compound & symmetry & case & functional & remark & result \\
\hline
SnGeTe3 & P-31m & - & HSE12 & - & mean density of states in a window of roughly ±0.4 eV centred on EF 0.273 states/eV per atom \\
TiTaMnIr & F-43m & - & SevenNet-l3i5 (machine-learned potential) & - & polycrystalline longitudinal elastic wave velocity vl 4.485 km/s; transverse elastic wave velocity in the polycrystal 1.324 km/s; elastic-constant Debye temperature TD 182.4 K \\
Ti3Ge2 & P4/mbm & neutral vacancy on the Ti sublattice (4-fold site), Ge-rich environment, 30 atoms per supercell & optB86b-vdW & doubtful: it includes the strain energy of another functional's geometry & formation energy 1.6 eV \\
Hf2Ti6C5 & Cm & neutral vacancy on the Hf sublattice (3-fold site), cell size N_atoms = 26 & r2SCAN & - & mean density of states in a window of roughly ±0.4 eV centred on EF 0.543 states/eV per atom \\
W2HfTiSi2Ge6 & C2 & - & HSE06 & - & mean density of states in a window of roughly ±0.4 eV centred on EF 0.244 states/eV per atom \\
Si5C & P2/m & neutral vacancy on the C sublattice, cell size N_atoms = 24 & PBEsol & - & mean density of states in a window of roughly ±0.4 eV centred on EF 0.236 states/eV per atom \\
Co3Sn4(10-11) surface & R-3m & 10.3 Å thick film & r²SCAN+rVV10 & - & E_surf 1.4 J/m2 \\
MoWO6 & P-1 & - & r²SCAN+rVV10 & - & mean atomic volume 12 Å3/atom \\
In3Au2P5 & C2/m & - & MACE-MPA-0 (machine-learned potential) & - & elastic-constant Debye temperature TD 244.8 K \\
WAlO4 & C2/m & Ir atom occupying a W lattice site, 1 in every 6 substituted & r²SCAN+D3(BJ)-ATM & doubtful: it includes the strain energy of another functional's geometry & substitution energy 4.5 eV \\
alpha-SrTa2O6 & - & In atom occupying a Sr lattice site, 1 in every 4 substituted & r²SCAN+D3(BJ)-ATM & - & total magnetic moment per cell 1 Bohr magnetons; maximum spin magnetic moment on a single atom 0.311 Bohr magnetons \\
NbCoGe(001) surface & Pnma & 10.6 Å thick film & r2SCAN & - & theoretical bandgap 0.0 eV \\